First-principles data

r²SCAN gives a Ga atom (bonded to 4 O; 3.67 Å from the defect) at an O vacancy holding two H (charge +2; as one H on metal and a hydroxyl; the missing O was bonded to 2 Ga and 1 Zn; nearest metals Ga at 1.8 Å, Ga at 1.9 Å, Zn at 3.2 Å, Ga at 3.4 Å and Ga at 3.5 Å) in amorphous gallium zinc oxide with an atomic Ga:Zn ratio of 2:1 (remark: not checked against measurements; a learned potential made the glass; without the cell's charged background, about 0.2 eV higher per unit of positive charge; with the core hole its sign may differ) an initial-state gallium 1s core-electron binding energy minus its mean value in the film without defects of 0.17 eV and a ΔEB(Ga 1s, initial state) with respect to the same site in the defect-free cell of 0.22 eV.